Crystal & System & Method & Remark & Excess specific resistance relative to the clean boundary [fΩ m²] & Area-specific resistance [fΩ m²] & Mean electron reflection probability [%] & Specific Landauer conductance (per unit area) [×10¹⁵ S/m²] \\
\hline
Ni at the Σ17 (410)[001] symmetric-tilt GB of fcc Cu & substituting for Cu, 1.26 solute atoms per nm² & LAK + Landauer transport & the same calculation in r2SCAN missed its lab check on pure metals' clean boundaries; the solute hardly binds there; the solute's site lies off the boundary plane; may not be converged & 0.019 & 0.152 & 14.7 & 0.9653 \\
Zn at the Σ3 (111)[1-10] symmetric tilt grain boundary (coherent twin) in fcc Ir & substituting for Ir, 1.3 solute atoms per nm² & LAK + Landauer transport & the same calculation in r2SCAN missed its lab check on pure metals' clean boundaries; may not be converged & 0.114 & 0.213 & 28.4 & 1.332 \\
Sc at the Σ11 (332)[1-10] symmetric tilt grain boundary in bcc Mo & substituting for Mo, 4.3 solute atoms per nm² & PBEsol + Landauer transport & the same calculation in r2SCAN missed its lab check on pure metals' clean boundaries; may not be converged & -0.008 & 0.878 & 52.2 & 0.5952 \\
Cu at the Σ5 (310)[001] symmetric tilt boundary in body-centred cubic W & substituting for W, 6.3 solute atoms per nm² & LAK + Landauer transport & the same calculation in r2SCAN missed its lab check on pure metals' clean boundaries; the solute changed the boundary's structure; the functionals differ widely on the added resistance; may not be converged & 0.2 & 1.48 & 53.1 & 0.3589 \\